Simulation summary

Compound & Theory & Remark & Barrier height for holes going from NdAlO$_{3}$ to LaAlO$_{3}$ [eV] & Barrier height for electrons going from LaAlO$_{3}$ to NdAlO$_{3}$ [eV] \\
\hline
neodymium aluminate (10-14) (R-3c) grown on lanthanum aluminate (10-14) (R-3c), lattice match 2 & r2SCAN+rVV10 with HSE06 band edges & 4f levels left out & -0.211 & 0.222 \\